DFT results

In₁₀Pb₃Te₃ (P4/mmm) / r²SCAN+rVV10 / current spin polarization (I_maj − I_min)/(I_maj + I_min) 0.0 % / rms electron velocity at the Fermi level 9.76 10⁵ m/s / smallest principal plasma frequency 2.25 eV / ρλ figure of merit 19.3 10⁻¹⁶ Ω m² / resistivity times electron mean free path along the axis where the product is smallest 14.2 10⁻¹⁶ Ω m² / ρ × λ (worst-case axis) 69.6 10⁻¹⁶ Ω m²
WMo₃C₄ (P-6m2) / r2SCAN / current spin polarization (I_maj − I_min)/(I_maj + I_min) 0.0 %
Nb₅Ni₄P₄ (I4/m) / r²SCAN+rVV10 / current spin polarization (I_maj − I_min)/(I_maj + I_min) 0.0 % / rms electron velocity at the Fermi level 2.69 10⁵ m/s / smallest principal plasma frequency 2.32 eV / ρλ figure of merit 23.6 10⁻¹⁶ Ω m² / resistivity times electron mean free path along the axis where the product is smallest 21.0 10⁻¹⁶ Ω m² / ρ × λ (worst-case axis) 25.1 10⁻¹⁶ Ω m²
InMo₆Se₈ Chevrel phase / r2SCAN / current spin polarization (I_maj − I_min)/(I_maj + I_min) 0.0 % / smallest principal plasma frequency 1.36 eV / maximum plasma frequency over all directions 1.50 eV / ρλ figure of merit 43.5 10⁻¹⁶ Ω m² / resistivity times electron mean free path along the axis where the product is smallest 40.3 10⁻¹⁶ Ω m² / ρ × λ (worst-case axis) 45.3 10⁻¹⁶ Ω m²
Zr₂CuSi₄ (Cmcm) / r2SCAN / current spin polarization (I_maj − I_min)/(I_maj + I_min) 0.0 % / smallest principal plasma frequency 2.13 eV / maximum plasma frequency over all directions 3.97 eV / ρλ figure of merit 24.2 10⁻¹⁶ Ω m² / resistivity times electron mean free path along the axis where the product is smallest 17.6 10⁻¹⁶ Ω m² / ρ × λ (worst-case axis) 51.7 10⁻¹⁶ Ω m²
YTe₅ (Cmcm) / r²SCAN+rVV10 / current spin polarization (I_maj − I_min)/(I_maj + I_min) 0.0 % / rms electron velocity at the Fermi level 10.53 10⁵ m/s / smallest principal plasma frequency 0.33 eV / ρλ figure of merit 18.3 10⁻¹⁶ Ω m² / resistivity times electron mean free path along the axis where the product is smallest 11.6 10⁻¹⁶ Ω m² / maximum plasma frequency over all directions 7.15 eV
Zr5Sb3 (P63/mcm) / r2SCAN / current spin polarization (I_maj − I_min)/(I_maj + I_min) -20 % / smallest principal plasma frequency 2.00 eV / maximum plasma frequency over all directions 3.21 eV / ρλ figure of merit 25.6 10⁻¹⁶ Ω m² / resistivity times electron mean free path along the axis where the product is smallest 17.2 10⁻¹⁶ Ω m² / ρ × λ (worst-case axis) 33.7 10⁻¹⁶ Ω m²
La₂Rh₃Cd₄O₂ (I4/mmm) / r2SCAN / current spin polarization (I_maj − I_min)/(I_maj + I_min) 0.0 % / smallest principal plasma frequency 1.12 eV / maximum plasma frequency over all directions 2.88 eV / ρλ figure of merit 29.0 10⁻¹⁶ Ω m² / resistivity times electron mean free path along the axis where the product is smallest 21.2 10⁻¹⁶ Ω m² / ρ × λ (worst-case axis) 108.0 10⁻¹⁶ Ω m²
Lu₃Ru₃SiAs₂ (P-62m) / r2SCAN / current spin polarization (I_maj − I_min)/(I_maj + I_min) 0.0 %
Sc6RuTe2 (P-62m) / r2SCAN / current spin polarization (I_maj − I_min)/(I_maj + I_min) 0.0 % / smallest principal plasma frequency 1.67 eV / maximum plasma frequency over all directions 1.93 eV / ρλ figure of merit 30.6 10⁻¹⁶ Ω m² / resistivity times electron mean free path along the axis where the product is smallest 24.8 10⁻¹⁶ Ω m² / ρ × λ (worst-case axis) 34.6 10⁻¹⁶ Ω m²
Mn₂Fe₂N (P4/mmm) / PBE / current spin polarization (I_maj − I_min)/(I_maj + I_min) 10 % / majority-spin plasma frequency squared minus minority-spin plasma frequency squared 0.7 eV²
Li₃Pd₃InGe₅ (Pbam) / r2SCAN / current spin polarization (I_maj − I_min)/(I_maj + I_min) 0.0 %
Ni11P5 (P1) / r2SCAN / current spin polarization (I_maj − I_min)/(I_maj + I_min) 0.0 % / smallest principal plasma frequency 1.87 eV / maximum plasma frequency over all directions 3.28 eV / ρλ figure of merit 19.2 10⁻¹⁶ Ω m² / resistivity times electron mean free path along the axis where the product is smallest 12.2 10⁻¹⁶ Ω m² / ρ × λ (worst-case axis) 33.5 10⁻¹⁶ Ω m²
Sr3RhPt2 (P63/mcm) / r²SCAN+rVV10 / current spin polarization (I_maj − I_min)/(I_maj + I_min) -13 % / rms electron velocity at the Fermi level 6.98 10⁵ m/s / smallest principal plasma frequency 1.99 eV / ρλ figure of merit 28.9 10⁻¹⁶ Ω m² / resistivity times electron mean free path along the axis where the product is smallest 13.9 10⁻¹⁶ Ω m² / ρ × λ (worst-case axis) 63.1 10⁻¹⁶ Ω m²
Ca₃Pd₂ (R-3) / r2SCAN / current spin polarization (I_maj − I_min)/(I_maj + I_min) 0.0 % / smallest principal plasma frequency 2.40 eV / maximum plasma frequency over all directions 3.02 eV / ρλ figure of merit 32.8 10⁻¹⁶ Ω m² / resistivity times electron mean free path along the axis where the product is smallest 27.1 10⁻¹⁶ Ω m² / ρ × λ (worst-case axis) 36.8 10⁻¹⁶ Ω m²
CaPd2Si2 (I4/mmm) / r2SCAN / current spin polarization (I_maj − I_min)/(I_maj + I_min) 0.0 %
NbTeSe (P3m1) / r²SCAN+rVV10 / current spin polarization (I_maj − I_min)/(I_maj + I_min) 0.0 % / rms electron velocity at the Fermi level 4.26 10⁵ m/s / smallest principal plasma frequency 2.32 eV / ρλ figure of merit 15.9 10⁻¹⁶ Ω m² / resistivity times electron mean free path along the axis where the product is smallest 12.6 10⁻¹⁶ Ω m² / ρ × λ (worst-case axis) 33.0 10⁻¹⁶ Ω m²
Ni₃InSnS₂ (R-3m) / r2SCAN / current spin polarization (I_maj − I_min)/(I_maj + I_min) 0.0 %
Y8C3I9 (C2/m) / r²SCAN+rVV10 / current spin polarization (I_maj − I_min)/(I_maj + I_min) 0.0 % / rms electron velocity at the Fermi level 3.39 10⁵ m/s / smallest principal plasma frequency 0.37 eV / ρλ figure of merit 68.1 10⁻¹⁶ Ω m² / resistivity times electron mean free path along the axis where the product is smallest 23.9 10⁻¹⁶ Ω m² / ρ × λ (worst-case axis) 957.7 10⁻¹⁶ Ω m²
NaPd₃O₄ (Pm-3n) / r2SCAN / current spin polarization (I_maj − I_min)/(I_maj + I_min) 0.0 % / smallest principal plasma frequency 2.96 eV / maximum plasma frequency over all directions 2.96 eV / ρλ figure of merit 21.0 10⁻¹⁶ Ω m² / resistivity times electron mean free path along the axis where the product is smallest 21.0 10⁻¹⁶ Ω m² / ρ × λ (worst-case axis) 21.0 10⁻¹⁶ Ω m²
YCCl (C2/m) / r²SCAN+rVV10 / current spin polarization (I_maj − I_min)/(I_maj + I_min) 0.0 % / rms electron velocity at the Fermi level 7.13 10⁵ m/s / smallest principal plasma frequency 0.41 eV / ρλ figure of merit 23.9 10⁻¹⁶ Ω m² / resistivity times electron mean free path along the axis where the product is smallest 12.8 10⁻¹⁶ Ω m² / maximum plasma frequency over all directions 5.52 eV
Zr₂SiPS₂ (P-4m2) / r²SCAN+rVV10 / current spin polarization (I_maj − I_min)/(I_maj + I_min) 0.0 % / rms electron velocity at the Fermi level 6.07 10⁵ m/s / smallest principal plasma frequency 1.78 eV / ρλ figure of merit 19.3 10⁻¹⁶ Ω m² / resistivity times electron mean free path along the axis where the product is smallest 14.5 10⁻¹⁶ Ω m² / ρ × λ (worst-case axis) 57.6 10⁻¹⁶ Ω m²
LuReB₂ (Pnma) / r2SCAN / current spin polarization (I_maj − I_min)/(I_maj + I_min) 0.0 % / smallest principal plasma frequency 1.00 eV / maximum plasma frequency over all directions 1.31 eV / ρλ figure of merit 102.8 10⁻¹⁶ Ω m² / resistivity times electron mean free path along the axis where the product is smallest 83.9 10⁻¹⁶ Ω m² / ρ × λ (worst-case axis) 144.7 10⁻¹⁶ Ω m²
Na₂CaHg (P4mm) / r²SCAN+rVV10 / current spin polarization (I_maj − I_min)/(I_maj + I_min) 0.0 %